DFT results

gaseous TeMe(NiPr2), name: (diisopropylamido)(methyl)tellurium / ωB97M-V//ωB97X-D3(BJ) (remark: not checked against measurements; the ion is at best metastable) / adiabatic ionization energy: 6.93 eV
gaseous AsH2(NiPr2), name: (diisopropylamino)arsine / r²SCAN-D4//ωB97X-D3(BJ) (remark: not checked against measurements; the ion is at best metastable) / adiabatic ionization energy: 7.05 eV / electron affinity (adiabatic): -0.30 eV / anion vertical electron detachment energy (VEDE): 1.07 eV
gaseous WHEt4, name: tetraethylhydridotungsten / ωB97M-V//ωB97X-D3(BJ) (remark: not checked against measurements; a ground state's spin is unsure) / adiabatic ionisation energy to the rearranged cation: 6.27 eV
gaseous NbF4(NHtBu), name: (tert-butylamido)tetrafluoroniobium / PBE0-D3(BJ)//ωB97X-D3(BJ) (remark: not checked against measurements; the ion is at best metastable) / adiabatic ionization energy: 8.87 eV